First-principles data

With DFT-r2SCAN, we obtain for a neutral N vacancy (site 2 of 4) in Y2Sc4AlN7 in R-3m (42-atom cell, from the pure elements) a defect formation energy of 3.8 eV.

With SevenNet-0 (machine-learned potential), we obtain for a neutral Cs vacancy (V_Cs) in CsBeBr3 in C2/m (supercell size: 40 atoms, reference: pure elements) a defect formation energy of 3.3 eV.

Calculations on the neutral As self-interstitial (As_i) in In2GaAl3As6 in P3m1 (supercell size: 36 atoms, reference: pure elements) with mBEEF (remark: doubtful: it includes the strain energy of another functional's geometry) yield a defect formation energy of 3.2 eV.

Calculations on a neutral Al-on-Pt antisite (4-fold site) in Ca2Pt3CuAl4 in P-4m2 (30-atom cell, from the pure elements) with MACE-MPA-0 (machine-learned potential) yield a defect formation energy of 1.8 eV.

With r2SCAN+D3(BJ)-ATM+SOC, we obtain for a neutral As-on-In antisite (As_In) (site 4 of 4) in In4Ga4P3As5 in Pm (supercell size: 32 atoms, reference: pure elements) (remark: doubtful: it includes the strain energy of another functional's geometry) a defect formation energy of 1.8 eV.

With DFT-HSE06, we obtain for a neutral Cd-on-Hg antisite (Cd_Hg) (site 1 of 2) in CdHg2ZnTe4 in P1 (supercell size: 32 atoms, reference: pure elements) (remark: doubtful: it includes the strain energy of another functional's geometry) a defect formation energy of -0.6 eV.

With DFT (LDA), we obtain for the neutral Mn self-interstitial (Mn_i) in Ca5MnSe6 in C2/m (supercell size: 36 atoms, reference: pure elements) (remark: doubtful: it includes the strain energy of another functional's geometry) a defect formation energy of 2.2 eV.

With DFT-r2SCAN, we obtain for a neutral N vacancy (V_N) in Hf6Al2N in Fm-3m (supercell size: 36 atoms, reference: pure elements) (remark: doubtful) a defect formation energy of 3.4 eV.

Calculations on a neutral Mg-on-Zr antisite in MgZrRhIn in F-43m (32-atom cell, from the pure elements) with SCAN+rVV10 (remark: doubtful: it includes the strain energy of another functional's geometry) yield a defect formation energy of 1.6 eV.

Calculations on a neutral interstitial O atom (O_i) in InGa7P5As3 in Pm (supercell size: 32 atoms, reference: pure elements) with DFT (LDA) (remark: doubtful: it includes the strain energy of another functional's geometry) yield a defect formation energy of -1.6 eV.

Calculations on a neutral Mg-on-Zn antisite (Mg_Zn) (15-fold site) in MgCu6Zn6 in P6/mmm (supercell size: 39 atoms, reference: pure elements) with r2SCAN+D3(BJ) yield a defect formation energy of -0.2 eV.

With r2SCAN+rVV10, we obtain for a neutral Zr-on-Ni antisite (4-fold site) in Zr4Ni7Ge6 in Im-3m (34-atom cell, from the pure elements) a defect formation energy of 2.2 eV.